{"compound": "Pt7Al", "space_group": "Fm-3m", "method": "DFT-PBEsol", "remark": "doubtful: the average over energy may be far from the value at the Fermi level itself, and can even change the other way", "density of states within about 0.2 eV of the Fermi energy [states/eV per atom]": 1.067}
{"compound": "Co2WAl3", "space_group": "P-4m2", "method": "DFT-r2SCAN", "density of states within about 0.2 eV of the Fermi energy [states/eV per atom]": 0.897, "isotropic shear modulus μ (Hill approximation) [GPa]": 47.43, "VRH-averaged elastic modulus E [GPa]": 128.9, "C11 [GPa]": 248.4, "C12 [GPa]": 109.5, "C13 [GPa]": 108.9}
{"compound": "V4W", "space_group": "R-3m", "method": "BLYP", "density of states within about 0.2 eV of the Fermi energy [states/eV per atom]": 1.450}
{"compound": "TaTi5Pt2", "space_group": "P-4m2", "system": "on the lattice of TaTi5Fe2", "method": "DFT-HSE06", "density of states within about 0.2 eV of the Fermi energy [states/eV per atom]": 0.703, "isotropic shear modulus μ (Hill approximation) [GPa]": 93.64, "VRH-averaged elastic modulus E [GPa]": 249.1, "C11 [GPa]": 438.1, "C12 [GPa]": 226.5, "C13 [GPa]": 162.3}
{"compound": "AuAgIn2", "space_group": "P3m1", "method": "BLYP", "density of states within about 0.2 eV of the Fermi energy [states/eV per atom]": 0.392}
{"compound": "BaCuAsF", "space_group": "P4/nmm", "method": "DFT-HSE06", "density of states within about 0.2 eV of the Fermi energy [states/eV per atom]": 0.296}
{"compound": "TaNbN2", "space_group": "Cm", "system": "at 3 GPa", "method": "DFT-PBEsol", "density of states within about 0.2 eV of the Fermi energy [states/eV per atom]": 0.265}
{"compound": "Pd3Ag2", "space_group": "P4/mmm", "method": "r2SCAN+SOC", "density of states within about 0.2 eV of the Fermi energy [states/eV per atom]": 0.728}
{"compound": "CaPt3B", "space_group": "P4mm", "method": "DFT-HSE06", "density of states within about 0.2 eV of the Fermi energy [states/eV per atom]": 0.269}
{"compound": "nickel", "space_group": "Im-3m", "method": "r2SCAN+rVV10", "density of states within about 0.2 eV of the Fermi energy [states/eV per atom]": 1.116, "⟨vF⟩ [10⁵ m/s]": 3.856, "spin polarization ratio near the Fermi energy [%]": -71.92, "largest on-site spin moment [μB]": 0.622, "ΔE vs. FCC [meV/atom]": 111.5, "measured": "Ni (fcc, Fm-3m): ordered moment = 0.6 μB (for Ni, 0 K, neutron diffraction)"}
{"compound": "Ca2Al3Ga5", "space_group": "Amm2", "method": "DFT (LDA)", "density of states within about 0.2 eV of the Fermi energy [states/eV per atom]": 0.238}
{"compound": "SnTa2Te5Se", "space_group": "Cm", "method": "r2SCAN+rVV10", "density of states within about 0.2 eV of the Fermi energy [states/eV per atom]": 0.365}